DFT results

formula  symmetry  system  functional  remark  calculated energy band gap [eV]  measured
C7H6N2O8  C2  -  HISS  -  3.76  -
FeIr2  P-3m1  120° spin-spiral state  LDA  -  0.00  -
UFeS3  Cmcm  +2.4% [001] uniaxial strain  HSE06  doubtful: it relaxed to a cell whose proportions differ from the given one's by over 8%  1.68  -
LiLuO2  I41/amd  -0.75% (110) biaxial strain  LDA (VWN)  -  3.83  -
Al3Sb2As  Cmcm  +2.4% [001] uniaxial strain  HSEsol  -  0.00  -
ordered Mg0.25Cd0.75ZrBi  Amm2  -  PBEsol  -  0.00  -
CH3Cl  P21/c  external pressure of 2 GPa  HSE06+D3(BJ)  -  7.00  -
NaAgCdSeS  P3m1  +3% [1-100] uniaxial strain  HSE06  -  0.64  -
ordered Ti0.6Zr0.4S0.2Se1.8  P3m1  -  rev-vdW-DF2  -  0.00  -
BeCdHgSe3  Cm  -  B3LYP  -  1.77  -
Ba5Bi2O2  P4/mmm  -  HSE06  -  0.77  -
Ba2FeF6  I4/mmm  magnetic moments reversed on every other (110) plane  HSE06  -  4.28  -
Al6Se5S  P3m1  -3% (0001) biaxial strain  HSE06+D3  -  2.30  -
TaSn2S2Se4  Cm  -  rVV10  -  0.00  -
W3TaS6Te2  Imm2  -  rev-vdW-DF2  -  0.00  -
ordered Cs2.5K0.5P  P-6m2  -  HSE06  -  0.35  -
ordered In0.5Ga0.5P  P3m1  +1.5% (0001) biaxial strain  HSE06  -  1.31  unstrained In0.5Ga0.5P (alloy, F-43m): band gap 1.9 eV (298 K, direct, random alloy (disordered Ga/In))
hexagonal close-packed Ru  -  -1.5% [11-20] uniaxial strain  PBEsol+DMFT  -  0.00  unstrained Ru (hexagonal, P63/mmc): band gap 0 eV (a metal, no gap)
Cr5Se4  I4/m  -  PBEsol+DMFT  -  0.00  -
MgIn2Se2Te2  C2  -  evGW0@r²SCAN  -  2.32  -
Bi5GeS5  C2/m  -  PBEsol  -  0.00  -
Co2Ir3Al4  Pmmm  -  r²SCAN  -  0.00  -
In2GaAs3  I4/mmm  -  TM  -  0.00  -
Zn4Sn3SiP8  C2  -  HSE06  -  1.98  -